B3LYP predicts that LiCd2GaS4 (I-42m) has a calculated bandgap energy of 3.4 eV.